formula & symmetry & system & theory & remark & result & observed \\
\hline
SbOF & P2$_1$/m & - & hybrid DFT (HSE06) & - & calculated minimum direct energy gap 4.66 eV & - \\
Na$_2$ScInBr$_6$ & P$\bar{3}$ & - & hybrid DFT (HSE06) & - & calculated VBM–CBM gap 3.52 eV & - \\
SrBe$_2$P$_2$ & I4/mmm & - & DFT (PBE) & - & calculated VBM–CBM gap 0.74 eV & - \\
BaSrSi$_2$O$_6$ & C2/c & - & hybrid DFT (HSE06) & - & calculated minimum direct energy gap 6.48 eV & - \\
Ru$_3$Sn$_7$ & Im$\bar{3}$m & - & DFT (r2SCAN) & - & mismatch between the occupied Ru d states and those of Pd 0.39 eV & - \\
fergusonite LuTaO$_4$ & C2/c & - & DFT (PBEsol) & - & calculated VBM–CBM gap 3.99 eV & - \\
CaFeMo$_2$O$_8$ & P2 & - & r2SCAN+U & - & magnetization M 0.00 μB/atom & - \\
CsPrHgSe$_3$ & Cmcm & - & DFT (r2SCAN) & - & D$_{calc}$ 5.84 g/cc; energy above the convex hull of competing phases -21 meV/atom & density = 6.153 g/cm³ (orthorhombic, 153 K, calculated from X-ray cell) \\
Gd$_2$H$_4$Te & R$\bar{3}$m & - & DFT (r2SCAN) & - & bulk modulus B$_0$ 75 GPa & - \\
NbW$_7$O$_{24}$ & P1 & - & DFT (r2SCAN) & the magnetic order is undecided & magnetization M 0.03 μB/atom & - \\
Np$_2$Ir$_3$Al & P6$_3$/mmc & - & DFT (r2SCAN) & - & ΔE$_f$ -0.90 eV/atom & - \\
La$_3$CuO$_5$Cl & P4/nmm & - & r2SCAN+rVV10 & - & magnetization M 0.00 μB/atom & - \\
CdCl2-type CoCl$_2$ & - & transition: Néel & r2SCAN+U+rVV10 fit to orders & - & Curie–Weiss temperature Θ$_{CW}$ from exchange parameters fitted to magnetic orderings 28 K; magnon bandwidth from energy mapping 10 meV; spin-wave speed c from a spin model fitted to the energies of magnetic orderings 0.5 km s⁻¹ & Curie-Weiss temperature = 38 K \\
Sr2PdWO6 & P21/c & - & r2SCAN+rVV10 & - & largest local moment 1.24 Bohr magnetons; spontaneous magnetization 0.00 T; E(lowest non-FM order) − E(FM) -80 meV per magnetic atom & - \\
SrSnN$_2$ & P3m1 & - & DFT (r2SCAN) & - & volume 17.2 A^3/atom & - \\
BeW$_2$O$_7$ & R3 & - & DFT (r2SCAN) & - & magnetization M 0.00 μB/atom & - \\